- C substituting for O near the a-SiO2/a-InGaZnO4 interface, 6.4 Å into the amorphous InGaZnO4 from interface 2: r2SCAN meta-GGA (remark: one site in one model; a metastable level in HSE06; the glass itself may hold the carrier; includes a wider rearrangement of the stack; an unsure charge correction; the same calculation in HSE06 missed its lab check) +3/+2 trap level above the valence band edge of amorphous InGaZnO4 1.14 eV